DFT results

| Crystal | Functional | Valence offset (film less substrate) [eV] | Conduction offset (film less substrate) [eV] |
|---|---|---|---|
| cubic Xe(111) deposited on rhombohedral Sr<sub>3</sub>V<sub>2</sub>O<sub>8</sub>(0001) | r²SCAN+rVV10 with HSE06 band edges | -2.48 | -0.743 |
| trigonal HfS<sub>2</sub>(0001) deposited on monoclinic HfSe<sub>3</sub>(001) | r²SCAN+rVV10 with HSE06 band edges | -1.20 | -0.178 |